Simulation summary

When PdSrBa3 (space group Pm-3m) is calculated with DFT-r2SCAN, the absorption cross section per unit volume of a small sphere in water from 400 to 700 nm is 42 μm²/μm³ and the absorption cross section per unit volume of a small sphere in water from 700 to 1350 nm is 9.1 μm²/μm³. We ran DFT-r2SCAN on YRuAl (space group Pnma) and found that its absorption cross section per unit volume of a small sphere in water from 400 to 700 nm is 13 μm²/μm³ and its absorption cross section per unit volume of a small sphere in water from 700 to 1350 nm is 4.1 μm²/μm³. When GaZnScSi (space group Pmmm) is calculated with DFT-r2SCAN, the absorption cross section per unit volume of a small sphere in water from 400 to 700 nm is 11 μm²/μm³ and the absorption cross section per unit volume of a small sphere in water from 700 to 1350 nm is 4.9 μm²/μm³. When Al5Pd2Hf (space group I4/mmm) is calculated with DFT-r2SCAN, the absorption cross section per unit volume of a small sphere in water from 400 to 700 nm is 12 μm²/μm³ and the absorption cross section per unit volume of a small sphere in water from 700 to 1350 nm is 3.9 μm²/μm³. We ran DFT-r2SCAN on Pd8SbSe2 (space group C2/m) and found that its absorption cross section per unit volume of a small sphere in water from 400 to 700 nm is 19 μm²/μm³ and its absorption cross section per unit volume of a small sphere in water from 700 to 1350 nm is 4.2 μm²/μm³. When Ga3NiY (space group Pnma) is calculated with DFT-r2SCAN, the absorption cross section per unit volume of a small sphere in water from 400 to 700 nm is 13 μm²/μm³ and the absorption cross section per unit volume of a small sphere in water from 700 to 1350 nm is 5.6 μm²/μm³. When ReHfSi (space group P-62m) is calculated with DFT-r2SCAN, the absorption cross section per unit volume of a small sphere in water from 400 to 700 nm is 6.7 μm²/μm³ and the absorption cross section per unit volume of a small sphere in water from 700 to 1350 nm is 2.5 μm²/μm³. When Mo3Cu2Se4 (space group P-1) is calculated with DFT-r2SCAN, the absorption cross section per unit volume of a small sphere in water from 400 to 700 nm is 6.4 μm²/μm³ and the absorption cross section per unit volume of a small sphere in water from 700 to 1350 nm is 2.0 μm²/μm³. We ran DFT-r2SCAN on ZnMgScLa (space group P4mm) and found that its absorption cross section per unit volume of a small sphere in water from 400 to 700 nm is 21 μm²/μm³ and its absorption cross section per unit volume of a small sphere in water from 700 to 1350 nm is 4.8 μm²/μm³. We ran DFT-r2SCAN on In2Mg2LaCa2 (space group R-3m) and found that its absorption cross section per unit volume of a small sphere in water from 400 to 700 nm is 20 μm²/μm³ and its absorption cross section per unit volume of a small sphere in water from 700 to 1350 nm is 6.0 μm²/μm³. When Pd8Te2Se (space group C2/m) is calculated with DFT-r2SCAN, the absorption cross section per unit volume of a small sphere in water from 400 to 700 nm is 17 μm²/μm³ and the absorption cross section per unit volume of a small sphere in water from 700 to 1350 nm is 5.6 μm²/μm³. We ran DFT-r2SCAN on Sc3Ru3Ge2B (space group P-62m) and found that its absorption cross section per unit volume of a small sphere in water from 400 to 700 nm is 11 μm²/μm³ and its absorption cross section per unit volume of a small sphere in water from 700 to 1350 nm is 2.4 μm²/μm³. When Al9Rh2Ca (space group P6/mmm) is calculated with DFT-r2SCAN, the absorption cross section per unit volume of a small sphere in water from 400 to 700 nm is 8.6 μm²/μm³ and the absorption cross section per unit volume of a small sphere in water from 700 to 1350 nm is 3.6 μm²/μm³. When TiSc2B6 (space group P6/mmm) is calculated with DFT-r2SCAN, the absorption cross section per unit volume of a small sphere in water from 400 to 700 nm is 13 μm²/μm³ and the absorption cross section per unit volume of a small sphere in water from 700 to 1350 nm is 12 μm²/μm³. We ran DFT-r2SCAN on GaRh2Zr2 (space group Immm) and found that its absorption cross section per unit volume of a small sphere in water from 400 to 700 nm is 14 μm²/μm³ and its absorption cross section per unit volume of a small sphere in water from 700 to 1350 nm is 5.0 μm²/μm³. When Ga2Au2MgSc (space group P-3m1) is calculated with DFT-r2SCAN, the absorption cross section per unit volume of a small sphere in water from 400 to 700 nm is 17 μm²/μm³ and the absorption cross section per unit volume of a small sphere in water from 700 to 1350 nm is 7.0 μm²/μm³. We ran DFT-r2SCAN on Zr5Si2As (space group I4/mcm) and found that its absorption cross section per unit volume of a small sphere in water from 400 to 700 nm is 14 μm²/μm³ and its absorption cross section per unit volume of a small sphere in water from 700 to 1350 nm is 6.3 μm²/μm³. We ran DFT-r2SCAN on Mo2GeC (space group P6_3/mmc) and found that its absorption cross section per unit volume of a small sphere in water from 400 to 700 nm is 16 μm²/μm³ and its absorption cross section per unit volume of a small sphere in water from 700 to 1350 nm is 4.5 μm²/μm³. We ran DFT-r2SCAN on Pt2Pd6V (space group Fmmm) and found that its absorption cross section per unit volume of a small sphere in water from 400 to 700 nm is 9.8 μm²/μm³ and its absorption cross section per unit volume of a small sphere in water from 700 to 1350 nm is 2.1 μm²/μm³. We ran DFT-r2SCAN on GaRu5Ti2B2 (space group P4/mbm) and found that its absorption cross section per unit volume of a small sphere in water from 400 to 700 nm is 8.5 μm²/μm³ and its absorption cross section per unit volume of a small sphere in water from 700 to 1350 nm is 4.5 μm²/μm³. We ran DFT-r2SCAN on Co2Pr5B6 (space group R-3m) and found that its absorption cross section per unit volume of a small sphere in water from 400 to 700 nm is 9.9 μm²/μm³ and its absorption cross section per unit volume of a small sphere in water from 700 to 1350 nm is 3.2 μm²/μm³. We ran DFT-r2SCAN on SrMgAg4Al2 (space group R-3m) and found that its absorption cross section per unit volume of a small sphere in water from 400 to 700 nm is 26 μm²/μm³ and its absorption cross section per unit volume of a small sphere in water from 700 to 1350 nm is 2.5 μm²/μm³. We ran DFT-r2SCAN on SrLaPd2In4 (space group Amm2) and found that its absorption cross section per unit volume of a small sphere in water from 400 to 700 nm is 17 μm²/μm³ and its absorption cross section per unit volume of a small sphere in water from 700 to 1350 nm is 6.2 μm²/μm³. We ran DFT-r2SCAN on SnCuRhZr (space group F-43m) and found that its absorption cross section per unit volume of a small sphere in water from 400 to 700 nm is 11 μm²/μm³ and its absorption cross section per unit volume of a small sphere in water from 700 to 1350 nm is 2.5 μm²/μm³. When Ag3Mg2Ge (space group P6_3/mmc) is calculated with DFT-r2SCAN, the absorption cross section per unit volume of a small sphere in water from 400 to 700 nm is 13 μm²/μm³ and the absorption cross section per unit volume of a small sphere in water from 700 to 1350 nm is 3.5 μm²/μm³. When InPd5Y2 (space group I4mm) is calculated with DFT-r2SCAN, the absorption cross section per unit volume of a small sphere in water from 400 to 700 nm is 18 μm²/μm³ and the absorption cross section per unit volume of a small sphere in water from 700 to 1350 nm is 5.1 μm²/μm³. We ran DFT-r2SCAN on Y3Ir3Al (space group Cmcm) and found that its absorption cross section per unit volume of a small sphere in water from 400 to 700 nm is 17 μm²/μm³ and its absorption cross section per unit volume of a small sphere in water from 700 to 1350 nm is 5.0 μm²/μm³. We ran DFT-r2SCAN on TiYGe3 (space group P6_3/mmc) and found that its absorption cross section per unit volume of a small sphere in water from 400 to 700 nm is 9.8 μm²/μm³ and its absorption cross section per unit volume of a small sphere in water from 700 to 1350 nm is 4.1 μm²/μm³. We ran DFT-r2SCAN on CaLa2Ag3 (space group P4/mmm) and found that its absorption cross section per unit volume of a small sphere in water from 400 to 700 nm is 30 μm²/μm³ and its absorption cross section per unit volume of a small sphere in water from 700 to 1350 nm is 7.3 μm²/μm³. We ran DFT-r2SCAN on Au6PdSc (space group C2/m) and found that its absorption cross section per unit volume of a small sphere in water from 400 to 700 nm is 16 μm²/μm³ and its absorption cross section per unit volume of a small sphere in water from 700 to 1350 nm is 6.2 μm²/μm³. We ran DFT-r2SCAN on Pd3CuSe6 (space group R3) and found that its absorption cross section per unit volume of a small sphere in water from 400 to 700 nm is 18 μm²/μm³ and its absorption cross section per unit volume of a small sphere in water from 700 to 1350 nm is 5.1 μm²/μm³. When AlPdLa (space group Pbcm) is calculated with DFT-r2SCAN, the absorption cross section per unit volume of a small sphere in water from 400 to 700 nm is 21 μm²/μm³ and the absorption cross section per unit volume of a small sphere in water from 700 to 1350 nm is 4.9 μm²/μm³.